First-principles data

Compound  Symmetry  Case  Functional  Result
Co-Ru-Ga compound Co2RuGa  Fm-3m  (111) slab  r2SCAN meta-GGA  workfunction 4.6 eV
NbMoB2  Amm2  spin-orbit: if heavy  isotropic Eliashberg theory in r2SCAN  superconducting critical temperature Tc (isotropic Migdal–Eliashberg, r2SCAN, with any spin–orbit coupling correction) 3.4 K